First-principles data

formula  symmetry  system  theory  result
O9Pb3Ti2Zr  Pm  -0.8% uniaxial strain along [001]  PBEsol  atomic volume 13 A^3/atom
Al9HgMnMo  P-6m2  -  MACE-MPA-0 (machine-learned potential)  polycrystalline shear modulus in the Voigt-Reuss-Hill approximation 14.49 GPa; E_VRH 39.91 GPa; single-crystal elastic constant C11 125.9 GPa; single-crystal elastic constant C12 76.24 GPa; single-crystal elastic constant C13 44.31 GPa; single-crystal elastic constant C33 39.31 GPa